First-principles data

Ti<sub>2</sub>IrPdSi<sub>4</sub> (Pm) | DFT-r2SCAN | energy of formation: -0.52 eV per atom
InSbSeTe<sub>2</sub>, nanosheet | DFT-r2SCAN (remark: doubtful) | electron affinity: 4.36 eV
MgCdHg<sub>2</sub>Te<sub>4</sub> (Pmm2), +1.5% uniaxial strain along [001], other dimensions held | DFT-PBE | energy relative to the unstrained cell: 1.014 meV/atom | uniaxial stress, positive in tension: 0.647 GPa
Pb<sub>2</sub>SnSeTe<sub>2</sub> (P-3m1) | DFT-PBE | elastic constant C33: 62.42 GPa | elastic constant C44: 39.73 GPa | Poisson's ratio (Hill average): 0.242 | longitudinal speed of sound in a polycrystal: 3.227 km/s | transverse speed of sound in a polycrystal: 1.883 km/s | elastic Debye temperature: 194.3 K
B1 LaSe | DFT-PBE (remark: without LO-TO splitting) | top optical phonon: 176 cm⁻¹
SnHfSiO<sub>6</sub> (P2), -3% uniaxial strain along [010] | HSE06@PBE | calculated band gap: 5.40 eV
cubic Rb<sub>2</sub>KInF<sub>6</sub> | HSE06@PBE | calculated smallest direct gap: 7.786 eV
MgInAlO<sub>4</sub> (R3m) | DFT-r2SCAN | calculated smallest direct gap: 3.521 eV